Compound & Method & Remark & Single-path rate of place exchange between adatom and surface atom at 25 °C [s⁻¹] & Single-path rate of place exchange between adatom and surface atom at 100 °C [s⁻¹] & Single-path rate of place exchange between adatom and surface atom at 250 °C [s⁻¹] & Single-path rate of place exchange between adatom and surface atom at 400 °C [s⁻¹] \\
\hline
Ga adatom on Al(100) & transition-state theory on PBEsol with r2SCAN+rVV10's prefactor & the same calculation in r2SCAN+rVV10 missed its lab check on barriers; the prefactor is assumed, and may be tenfold off & 4.2e+07 & 4.2e+08 & 5.9e+09 & 2.5e+10 \\
single tantalum adatom on copper (110) subjected to 3% in-plane biaxial compression & transition-state theory on PBEsol with r2SCAN+rVV10's prefactor & not checked against measurements; the adatom is metastable, as it's lower once it enters or rearranges the surface; the adatom is partly embedded, or the surface buckles under it; the prefactor is assumed, and may be tenfold off & 6e+09 & 2.4e+10 & 1.1e+11 & 2.6e+11 \\